## gaseous [V(iPr)4]2
PBE0-D3(BJ) results
remark: a ground state's spin is unsure
E(triplet) − E(singlet): 0.0 kJ mol⁻¹

## Zn(acac)2 adsorbed on α-cristobalite SiO2(101) with 4.9 single silanols per nm², coverage 0.61 × 10¹⁴ cm⁻², molecular state
RPBE-D3//r²SCAN+rVV10 results
remark: the same calculation in r2SCAN+rVV10 missed its lab check
adsorption energy (negative if bound): -1.20 eV

## surface reaction Mo(NH2)Cl3(ads) + H(ads) → Mo(NH2)Cl2(ads) + HCl(ads) on Mo/N-terminated β-Mo2N(001)
r²SCAN+rVV10//rev-vdW-DF2 results
remark: the same calculation in rev-vdW-DF2 missed its lab check; may include the slab's own magnetism; the program warned about an electronic state; only an estimate, as no saddle converged
barrier height from the separately adsorbed reactants: 2.74 eV

## 2H-MoSe2, hydrogen at the selenium position
r²SCAN+rVV10 results
remark: the spin is unsure
number of singly occupied orbitals in the +1 charge state: 0.0
number of singly occupied orbitals in the 0 charge state: 1
number of singly occupied orbitals in the -1 charge state: 2
m_loc(H), q = 0, PAW-sphere projection: -0.01 Bohr magnetons
m_loc(H), q = -1, PAW-sphere projection: -0.02 Bohr magnetons

## fluorinated monoclinic HfO2(-111) with a surface F density of 18.3 × 10¹⁴ cm⁻², C atom (bonded to 2 O and C) of intact adsorbed acetic acid, at a coverage of 0.76/nm²
r²SCAN ΔSCF on r²SCAN+rVV10 geometries results
remark: its lab check passed, but had no case like this; the surface is metastable, as it has a lower form; a bond of the surface opens; less sure, as electrons probably drifted into a level that the hole pulls down
EB(C 1s) (adsorbate-free surface E_vac = 0, calibrated to one experimental line): 296.37 eV

## surface reaction Al(N(CH3)2)2F(ads) → Al(N(CH3)2)F(ads) + N(CH3)2(ads) on IrAl(110) with mixed Al/Ir termination
RPBE//rev-vdW-DF2 results
remark: this method puts whole depositions too far uphill
ΔEr (each adsorbed species calculated separately): 0.18 eV

## the gas-phase ion-pair formation e⁻ + MoO2EtCl → Mo(O)EtCl⁺ + O⁻ + e⁻
PBE0-D3(BJ)//ωB97X-D3(BJ) results
remark: not checked against measurements
0 K thermochemical threshold energy: 12.37 eV

## gas-phase reaction Mo(OMe)5 → Mo(OMe)4 + OMe
CCSD(T)//PBE0-D3(BJ) results
remark: not checked against measurements; a ground state's spin is unsure
DH_298 (bond dissociation enthalpy): 310.7 kJ mol⁻¹

## adsorbate-free Cu(110), etch step CCl4(g) → CCl2 (on 2 Cu) + 2 Cl (each on 2 Cu), where the CCl2 is held only through its Cl, with no bond from its C to the surface (CCl4 breaking its C-Cl bond), surface unit cell of 1.08 nm²
rev-vdW-DF2//r²SCAN+rVV10 results
remark: not checked against measurements; a far lower form of the product probably exists; a structure isn't fully relaxed
reaction energy from the separated reactants to the product: -2.07 eV

## gas-phase reaction SnMe3(OSiMe3) → SnMe3 + OSiMe3
a collision-limit estimate on ωB97M(2)//PBE0-D3(BJ) results
remark: not checked against measurements
log10 k∞ (s⁻¹), upper bound, 200 °C: -28.3
log10 k∞ (s⁻¹), upper bound, 300 °C: -20.0
log10 k∞ (s⁻¹), upper bound, 400 °C: -14.1

## amorphous Si3N4 with 4.3 F and 4.3 NH per nm², full inhibitor layer of aniline (bound by aniline → C6H6N* + H*, opening a bond of the surface), 1.16 nm² cell, 3.4 molecules per nm²
HSE06-D3(BJ)//r²SCAN+rVV10 results
remark: r2SCAN+rVV10 missed its lab check on layers' densities and losses; one patch of a glass that a learned potential made; the slab has a lower form; this layer may not form
mean ΔE_rxn per molecule: -1.26 eV
reaction energy of putting back the most weakly held molecule: -0.92 eV

## monoclinic P21/c phase of ZrO2 with 12.5% of its cations replaced by Ge plane by plane in adjacent cation planes normal to a of the polar phase, no applied stress or strain, modeled with a Zr28Ge4O64 cell
r²SCAN+rVV10 results
remark: not checked against measurements
short lattice constant of the pseudocubic cell: 5.106 Å
pseudocubic lattice parameter bpc, with apc ≤ bpc ≤ cpc: 5.125 Å
length of the longest pseudocubic cell edge: 5.328 Å

## reaction Al(C2H5)3Cl* + RuCl(CO)3* → Al(C2H5)2Cl* + Ru(C2H5)Cl(CO)3* on the Al-terminated RuAl(100) surface
harmonic transition-state theory on rev-vdW-DF2 results
remark: this method missed its lab check on barriers; a pose with a barely broken bond is lower; the barrier may be too low, as DFT didn't follow the whole path; the barrier may be far too high, as the path may not begin at the reactant's lowest pose; an earlier saddle may be higher
log10 of the forward rate constant in s⁻¹ at 200 °C, per site at unit coverages: -10.6
log10 of the forward rate constant in s⁻¹ at 300 °C, per site at unit coverages: -6.3
log10 of the forward rate constant in s⁻¹ at 400 °C, per site at unit coverages: -3.3

## cyclo[C(C(C)(CH3))CHCHC(CO)CHCH](ads) on Ru(10-11)
optB88-vdW//rev-vdW-DF2 results
remark: the same calculation in rev-vdW-DF2 missed its lab check
formation energy taking CH4(g), H2O(g) and H2(g) as reference states: 7.72 eV

## aqueous conversion of [CeF3(H2O)3] (distorted octahedral, doublet) to [CeF3(H2O)4] (pentagonal bipyramidal, doublet), balancing H2O in the liquid state
LC-ωPBE-D3(BJ)/SMD//B3LYP-D4 with no outer waters results
remark: not checked against measurements
standard free energy change ΔG° at 25 °C: 10.4 kJ mol⁻¹

## silicon nitride wet-etch step in which two HF molecules cleave the Si-N bond of the model cluster Si(NH2)3-NHSiH3 in water, microsolvated by 3 additional H2O, c(preassociated etchant) = 1 mol/L, associative path
r²SCAN-D4/SMD//B3LYP-D4 results
remark: this method missed its lab check
G(INT3, adduct) − G(separated reactants) at 25 °C: -103.3 kJ mol⁻¹
ΔG for forming the fourth intermediate, an adduct, from the isolated reactants at 25 °C: -69.2 kJ mol⁻¹
Gibbs free energy of TS5 (H transfer) relative to the separated reactants at 25 °C: -67.1 kJ mol⁻¹
ΔG(INT5, adduct) at 25 °C relative to separated reactants: -66.3 kJ mol⁻¹
ΔG(TS6, Si–N cleavage) vs. separated reactants at 25 °C: -57.2 kJ mol⁻¹
Gibbs free energy change from the separated reactants to the product complex at 25 °C: -109.9 kJ mol⁻¹

## InGaZnO4 in the amorphous state, O atom (bonded to 1 In, 1 Ga and 2 Zn; 3.26 Å from the defect) at an O vacancy holding one H (charge +1; as H on metal; the missing O was bonded to 1 In, 1 Ga and 1 Zn; nearest metals Ga at 2.0 Å, In at 2.3 Å, Zn at 2.5 Å, Ga at 2.8 Å and Ga at 3.2 Å)
HSE06 on r²SCAN geometries results
remark: such values missed their lab check; a learned potential made the glass
oxygen-17 quadrupolar coupling C_Q: 1.73 MHz

## Ti_4 cluster on a 1T-HfS2 monolayer, most stable structure located, not reacted with the substrate
r²SCAN+rVV10 results
remark: this method missed its lab check
binding energy per atom relative to isolated adatoms (positive = bound): -0.28 eV
E_detach (one atom to an isolated adatom): -0.88 eV
E_form per atom (vs. bulk metal): 1.01 eV
cohesive energy per atom of the adsorbed cluster, including its bonding to the surface, vs. free atoms (positive = bound): 3.86 eV
energy to split into supported clusters of 2 and 2 atoms: -0.54 eV

## atomic Co adsorbed on Co/Si-terminated CoSi(100) precovered with 12.8 Si per nm², 1.56 nm² surface supercell
rev-vdW-DF2 results
remark: this method missed its lab check on clean surfaces; the surface itself rearranges; the layer rearranges into a higher form than its reference, and a lower one may exist; the clean surface's cell may differ in width
change in adsorbate binding energy from the clean surface (positive = weakened, negative = strengthened): -1.37 eV

## ZrCl4/Si(100)-(2×1)-F (one F bonded to each dimer atom), coverage 0.85 per nm², reacted: split into ZrFCl3 (with F from the surface, on F) and Cl (on Si), 1 Zr-Cl bond opened
ωB97M-V//r²SCAN+rVV10 results
remark: not checked against measurements; other products may be lower
E_ads for reactive adsorption from the gas phase (negative if exothermic): -0.99 eV

## Ir ad-cluster of 4 atoms on Pt(111), unreacted adsorbed state
RPBE results
remark: the same calculation in r2SCAN+rVV10 missed its lab check
energy of the heaped or upright form less the flat-lying form: 0.19 eV

## gas-phase dissociative electron attachment e⁻ + GaMe2(dmae) → GaMe(dmae)⁻ + CH3, dmae: 2-dimethylaminoethoxo
PBE0-D3(BJ)//ωB97X-D3(BJ) results
remark: not checked against measurements
0 K thermochemical threshold energy: 2.40 eV

## Ge(100)-(2×1), with one OH and one H on each dimer, and every OH on the same side of the row, reaction O-H* + Hf(NEtMe)4 → O-Hf(NEtMe)3* + HNEtMe (first ligand exchange), 1.28 nm² cell
rev-vdW-DF2//r²SCAN+rVV10 results
remark: not checked against measurements; crowded by its periodic images
binding energy before reaction (negative if bound): -1.20 eV

## Si-substituted β-Ga2O3 (C2/m, Si on Ga sites, Si/(Si+Ga) = 8.33 at.%, 3.2×10²¹ cm⁻³), r2SCAN cell dimensions of the dopant-free crystal, periodic neutral dopants on 4-coordinate sites with O ligands, spin-orbit effects excluded
LAK on r²SCAN geometries results
remark: not checked against measurements
Fermi level relative to the conduction band minimum in the rigid-band model of the undoped host with the same number of electrons: 1.880 eV
N(EF) of the undoped host with rigid bands filled to the same electron concentration: 3.6e+21 per eV per cm³

## amorphous oxide with a metal composition of In:Ga:Zn = 1:3:6, Zn atom (neighbours O at 1.95, 1.97, 1.98, 2.16 and 2.34 Å; nearest metal Ga at 2.88 Å; 4.8 Å from the defect) at an O vacancy (charge +1; the missing O was bonded to 1 In, 1 Ga and 1 Zn; nearest metals Ga at 2.1 Å, In at 2.1 Å, Zn at 2.5 Å, Zn at 3.2 Å and Ga at 3.4 Å)
LAK on r²SCAN geometries results
remark: a learned potential made the glass; this form is never the stable one in HSE06
s-like net spin within the atom's PAW radius: 0.004 electrons
atomic p spin population (PAW sphere): 0.002 electrons
spin-up minus spin-down d occupation in the atom's PAW sphere: 0.000 electrons

## porous organosilicate glass (SiCOH) with two methyl groups to three Si (modelled as Si27C18O45H54), one Ar atom, at one cell's bottleneck, centred 2.52 Å from the nearest atom of the undisturbed glass, closest contact Ar to H 2.83 Å
transition-state theory on r²SCAN+rVV10 results
remark: not checked against measurements; the glass is a bond-switching model; may be far too high, as there is hardly a barrier; uncertain by an order of magnitude or more; a real film may be far more permeable
log₁₀ gas permeability in mol·m/(m²·s·Pa), that cell, dilute limit, 25 °C: -11.8
log₁₀ gas permeability in mol·m/(m²·s·Pa), that cell, dilute limit, 200 °C: -12.3
log₁₀ gas permeability in mol·m/(m²·s·Pa), that cell, dilute limit, 400 °C: -12.5

## LuPd2Sn in Fm-3m, r2SCAN structure
r²SCAN with spin–orbit coupling + Boltzmann transport with a constant relaxation time results
remark: the same calculation in r2SCAN missed its lab check on Hall coefficients for a constant mean free path
low-field Hall coefficient R0 at T = 295 K: 3.42 ×10⁻¹⁰ m³/C

## Lu,Nb co-doped antipolar orthorhombic Pbca HfO2 with 6.25% Lu and 6.25% Nb on the cation sites, unstressed, disorder represented by a single Hf28Lu2Nb2O64 quasirandom cell
DFT-PBEsol results
remark: not checked against measurements
energy relative to the polar o-phase (Pca2_1): -15.2 meV per formula unit

## isolated neutral Ne–Sr atom pair, unrestricted formalism, lowest electronic state obtained
scalar-relativistic r²SCAN results
net number of unpaired spins at a separation of 0.2 Å: 2
net number of unpaired spins at a separation of 0.25 Å: 2
net number of unpaired spins at a separation of 0.7 Å: 2
net number of unpaired spins at a separation of 0.8 Å: 2
net number of unpaired spins at a separation of 0.9 Å: 0.00
net number of unpaired spins at a separation of 1 Å: 0.00

## the gas-phase protolysis Mo(N(CH3)2)4 + CH3OH → Mo(N(CH3)2)3(CH3O) + HN(CH3)2
transition-state theory with Eckart tunneling on ωB97M-V//ωB97X-D3(BJ) results
remark: this method missed its lab check on rates
log10 k at 100 °C (high-pressure limit, k in cm³ molecule⁻¹ s⁻¹): -16.2
log10 k at 200 °C (high-pressure limit, k in cm³ molecule⁻¹ s⁻¹): -15.8
log10 k at 300 °C (high-pressure limit, k in cm³ molecule⁻¹ s⁻¹): -15.5
log10 k at 400 °C (high-pressure limit, k in cm³ molecule⁻¹ s⁻¹): -15.3

## Zn(N(CH3)2) adsorbed on Mo(110)
optB88-vdW//rev-vdW-DF2 results
remark: the same calculation in rev-vdW-DF2 missed its lab check
E_f (vs. Zn(s), CH4(g), NH3(g), H2(g)): 0.60 eV

## NH2/H-terminated GaN(10-10) (one NH2 on each surface Ga, one H on each surface N), band of the antisymmetric Ga-N stretch of NH bonded to three Ga (mixed with the skeletal bend at NH bonded to three Ga; skeletal bend at Ga bonded to four N; 11 modes per cell), 1.0 nm² supercell
r²SCAN+rVV10 results
remark: less sure, as it couples to atoms that were held
harmonic wave number of the lowest-energy mode in the band: 565 1/cm
maximum harmonic wavenumber among the band's modes: 622 1/cm